Computed values

formula & space group & method & remark & result \\
\hline
tetragonal Rb2SrYbAs2 & P-4m2, #115 & r²SCAN+rVV10 & - & electron density of states mass 0.69 m_e; effective density of conduction states at 300 K 1.4e+19 per cm³; distance to the next conduction band 0.74 eV; distance to the next valence band 0.00 eV \\
Ba3Ga2SnO8 & P-3m1 & r2SCAN meta-GGA & - & electrons per atom (filled shells, Sn 5s) 0.6; band centre from the valence band top (filled shells, Sn 5s) -7.09 eV; electrons per atom (filled shells, Sn 5p) 0.9; band centre from the valence band top (filled shells, Sn 5p) -4.38 eV; electrons per atom (filled shells, O 2p) 5.2; band centre from the valence band top (filled shells, O 2p) -1.86 eV \\
Ba2Pt6InGe & C2/m & r2SCAN meta-GGA & - & elastic constant (C11) 134 GPa; elastic constant (C12) 76.5 GPa; elastic constant (C13) 75.2 GPa; elastic constant (C22) 153 GPa; elastic constant (C23) 70.5 GPa; elastic constant (C33) 136 GPa \\
triclinic La2ZnCrO6 & P-1, #2 & r²SCAN+U & - & magnetic moment 0.0 μB/atom \\
orthorhombic InNbF5 & Imma, #74 & r2SCAN meta-GGA & - & hole mass (along a) 5.0 m_e; hole mass (along c) 11 m_e \\
Fr2MoCl6 & Fm-3m & r²SCAN+U+rVV10 & - & other spins edge below the valence band top 0.67 eV; other spins edge above the conduction band bottom 1.19 eV \\
hexagonal Y(NH3)5(BH4)3 & P63, #173 & r²SCAN+SOC & - & r2SCAN gap with the coupling 5.47 eV \\
monoclinic Y2FeCrO6 & P21/c, #14 & r²SCAN+U & - & volume 11 Å³/atom \\
monoclinic LuB12H12 & C2/c, #15 & r²SCAN shifted to the HSE06 gap & - & refractive index at long wavelengths 1.99; electronic permittivity 3.95; refractive index at 589 nm 1.91; birefringence at long wavelengths 0.064; birefringence at 589 nm 0.294; onset of direct absorption at 1 per μm 1.64 eV \\
tetragonal ScMg2Bi & P4/mmm, #123 & r2SCAN meta-GGA & - & colour CIELAB (L*) 78; colour CIELAB (a*) -3; colour CIELAB (b*) 3; colour CIELAB (C*) 5 \\
claudetite II (arsenic trioxide) & - & r²SCAN+rVV10 & - & hole mass (along b) 1.3 m_e; hole mass (at 12° from a) 1.9 m_e; hole mass (at 12° from the normal to the ab plane) 2.3 m_e \\
tetragonal NiZn & - & r2SCAN meta-GGA & metallic, and in good metals electrons carry most of the heat & electronic thermal conductivity by Wiedemann Franz at 300 K 190 W/(m K); bulk over shear modulus 2.43; longitudinal sound speed 5.45 km/s; transverse sound speed 2.81 km/s; mean sound speed 3.15 km/s; Debye temperature 414 K; minimum lattice thermal conductivity 1.2 W/(m K) \\
tetragonal Y2Pd5Cu2Zn & P4/mbm, #127 & r2SCAN meta-GGA & - & formation energy -0.6 eV/atom \\
cubic Zr4CoGa12 & Im-3m, #229 & r2SCAN meta-GGA & - & mean Bader basin volume (Zr) 15.1 Å³; mean Bader basin volume (Co) 13.8 Å³; mean Bader basin volume (Ga) 17.2 Å³ \\
orthorhombic Ba2PdAuIn4 & Amm2, #38 & r2SCAN meta-GGA & - & resistivity times mean free path along worst axis 24.9 ×10⁻¹⁶ Ω m² \\
monoclinic BaBi(CO3)2 & C2/c, #15 & r2SCAN meta-GGA & - & states at Fermi level with spin-orbit coupling 0.02 per eV per atom \\